Calculated properties

RhPTe (space group P213) by DFT-r2SCAN -> average phonon frequency of the Rh atoms 190 cm⁻¹, average phonon frequency of the P atoms 319 cm⁻¹, average phonon frequency of the Te atoms 159 cm⁻¹
MgSi16O32 (space group P2/m) by DFT-r2SCAN -> average phonon frequency of the Mg atoms 75 cm⁻¹, average phonon frequency of the Si atoms 611 cm⁻¹, average phonon frequency of the O atoms 538 cm⁻¹
Sc2S3 (space group P-3m1) by r2SCAN+rVV10 -> average phonon frequency of the Sc atoms 213 cm⁻¹, average phonon frequency of the S atoms 242 cm⁻¹
Ag3Hg2In3Te8 (space group P-4) by r2SCAN+rVV10 -> average phonon frequency of the Ag atoms 79 cm⁻¹, average phonon frequency of the Hg atoms 58 cm⁻¹, average phonon frequency of the In atoms 114 cm⁻¹, average phonon frequency of the Te atoms 109 cm⁻¹
ordered Mg0.5Zn0.5S (space group Cm) by DFT-r2SCAN -> average phonon frequency of the Mg atoms 266 cm⁻¹, average phonon frequency of the Zn atoms 145 cm⁻¹, average phonon frequency of the S atoms 256 cm⁻¹
VBe12 (space group I4/mmm) by DFT-r2SCAN -> average phonon frequency of the V atoms 249 cm⁻¹, average phonon frequency of the Be atoms 530 cm⁻¹
MgIn2Te4 (space group I-4) by r2SCAN+rVV10 -> average phonon frequency of the Mg atoms 225 cm⁻¹, average phonon frequency of the In atoms 116 cm⁻¹, average phonon frequency of the Te atoms 99 cm⁻¹
Ta2Sb2S7 (space group Imm2) by r2SCAN+rVV10 -> average phonon frequency of the Ta atoms 135 cm⁻¹, average phonon frequency of the Sb atoms 111 cm⁻¹, average phonon frequency of the S atoms 273 cm⁻¹
rocksalt LuN by DFT-r2SCAN -> first moment of the normalized phonon density of states 292 cm⁻¹, Debye temperature θ_D from the average phonon frequency 560 K, largest gap in the phonon spectrum 0 cm⁻¹, vibrational energy at 0 K 54.3 meV per atom, specific heat capacity at constant volume c_V (T = 298 K) 0.218 kJ/(kg K)
CoMn2O6 (space group C2/m) by r2SCAN+U+rVV10 -> average phonon frequency of the Co atoms 342 cm⁻¹, average phonon frequency of the Mn atoms 336 cm⁻¹, average phonon frequency of the O atoms 502 cm⁻¹
YSF (space group R-3m) by DFT-r2SCAN -> average phonon frequency of the Y atoms 158 cm⁻¹, average phonon frequency of the S atoms 234 cm⁻¹, average phonon frequency of the F atoms 283 cm⁻¹
Sc5SiS4 (space group I4/m) by DFT-r2SCAN -> average phonon frequency of the Sc atoms 189 cm⁻¹, average phonon frequency of the Si atoms 329 cm⁻¹, average phonon frequency of the S atoms 258 cm⁻¹
Ba3ZnIrO6 (space group C2/c) by DFT-r2SCAN -> first moment of the normalized phonon density of states 256 cm⁻¹, Debye temperature θ_D from the average phonon frequency 492 K, largest gap in the phonon spectrum 12 cm⁻¹, vibrational energy at 0 K 47.7 meV per atom, specific heat capacity at constant volume c_V (T = 298 K) 0.307 kJ/(kg K)
Ba2CaB6O12 (space group R-3c) by DFT-r2SCAN -> average phonon frequency of the Ba atoms 98 cm⁻¹, average phonon frequency of the Ca atoms 226 cm⁻¹, average phonon frequency of the B atoms 908 cm⁻¹, average phonon frequency of the O atoms 514 cm⁻¹
BiSb7Te12 (space group C2/m) by r2SCAN+rVV10 -> average phonon frequency of the Bi atoms 67 cm⁻¹, average phonon frequency of the Sb atoms 88 cm⁻¹, average phonon frequency of the Te atoms 88 cm⁻¹
KAlP4O12 (space group C2/m) by DFT-r2SCAN -> average phonon frequency of the K atoms 107 cm⁻¹, average phonon frequency of the Al atoms 415 cm⁻¹, average phonon frequency of the P atoms 650 cm⁻¹, average phonon frequency of the O atoms 546 cm⁻¹
LaPdIn (space group P-62m) by DFT-r2SCAN -> average phonon frequency of the La atoms 92 cm⁻¹, average phonon frequency of the Pd atoms 90 cm⁻¹, average phonon frequency of the In atoms 103 cm⁻¹
LaCr4Al8 (space group I4/mmm) by DFT-r2SCAN -> average phonon frequency of the La atoms 119 cm⁻¹, average phonon frequency of the Cr atoms 206 cm⁻¹, average phonon frequency of the Al atoms 252 cm⁻¹
LaSeF (space group P-6m2) by DFT-r2SCAN -> average phonon frequency of the La atoms 121 cm⁻¹, average phonon frequency of the Se atoms 129 cm⁻¹, average phonon frequency of the F atoms 268 cm⁻¹
CaHfSi2O7 (space group C2) by DFT-r2SCAN -> average phonon frequency of the Ca atoms 216 cm⁻¹, average phonon frequency of the Hf atoms 164 cm⁻¹, average phonon frequency of the Si atoms 593 cm⁻¹, average phonon frequency of the O atoms 500 cm⁻¹
VMoO2 (space group Pc) by r2SCAN+U -> average phonon frequency of the V atoms 276 cm⁻¹, average phonon frequency of the Mo atoms 149 cm⁻¹, average phonon frequency of the O atoms 454 cm⁻¹
Sr2PbF6 (space group Immm) by DFT-r2SCAN -> average phonon frequency of the Sr atoms 145 cm⁻¹, average phonon frequency of the Pb atoms 82 cm⁻¹, average phonon frequency of the F atoms 232 cm⁻¹
Ag2InBS4 (space group I-4) by DFT-r2SCAN -> average phonon frequency of the Ag atoms 69 cm⁻¹, average phonon frequency of the In atoms 123 cm⁻¹, average phonon frequency of the B atoms 547 cm⁻¹, average phonon frequency of the S atoms 273 cm⁻¹
Y2HfS5 (space group Pnma) by DFT-r2SCAN -> average phonon frequency of the Y atoms 140 cm⁻¹, average phonon frequency of the Hf atoms 120 cm⁻¹, average phonon frequency of the S atoms 250 cm⁻¹
MnCo4Al5 (space group P4/mmm) by DFT-r2SCAN -> average phonon frequency of the Mn atoms 214 cm⁻¹, average phonon frequency of the Co atoms 226 cm⁻¹, average phonon frequency of the Al atoms 326 cm⁻¹
LiNdP4N8 (space group Pnma) by DFT-r2SCAN -> average phonon frequency of the Li atoms 427 cm⁻¹, average phonon frequency of the Nd atoms 122 cm⁻¹, average phonon frequency of the P atoms 587 cm⁻¹, average phonon frequency of the N atoms 655 cm⁻¹
Cu3P2S8 (space group P-3m1) by r2SCAN+rVV10 -> first moment of the normalized phonon density of states 241 cm⁻¹, Debye temperature θ_D from the average phonon frequency 463 K, largest gap in the phonon spectrum 127 cm⁻¹, vibrational energy at 0 K 44.9 meV per atom, specific heat capacity at constant volume c_V (T = 298 K) 0.553 kJ/(kg K)
MnSnTeO6 (space group P-31c) by r2SCAN+U -> average phonon frequency of the Mn atoms 160 cm⁻¹, average phonon frequency of the Sn atoms 210 cm⁻¹, average phonon frequency of the Te atoms 257 cm⁻¹, average phonon frequency of the O atoms 468 cm⁻¹
RbInTe2 (space group I4/mcm) by r2SCAN+rVV10 -> average phonon frequency of the Rb atoms 73 cm⁻¹, average phonon frequency of the In atoms 114 cm⁻¹, average phonon frequency of the Te atoms 93 cm⁻¹
AgIn3As2Se2 (space group P-4m2) by r2SCAN+rVV10 -> average phonon frequency of the Ag atoms 73 cm⁻¹, average phonon frequency of the In atoms 121 cm⁻¹, average phonon frequency of the As atoms 175 cm⁻¹, average phonon frequency of the Se atoms 145 cm⁻¹
SrNiIn4 (space group Cmcm) by DFT-r2SCAN -> average phonon frequency of the Sr atoms 112 cm⁻¹, average phonon frequency of the Ni atoms 156 cm⁻¹, average phonon frequency of the In atoms 96 cm⁻¹
RbPbIO6 (space group P6322) by DFT-r2SCAN -> average phonon frequency of the Rb atoms 78 cm⁻¹, average phonon frequency of the Pb atoms 130 cm⁻¹, average phonon frequency of the I atoms 255 cm⁻¹, average phonon frequency of the O atoms 433 cm⁻¹